With r²SCAN+rVV10, we obtain for (benzene)(1,3-cyclohexadiene)ruthenium adsorbed on Ru(0001), with a full layer of H in fcc hollows (molecular adsorbate, areal density 0.99 nm⁻²) a minimum nonbonded C(ads)···Ru(surf) distance of 3.62 angstrom and a largest Ru-C bond length change, adsorbed minus free molecule of 0.018 angstrom.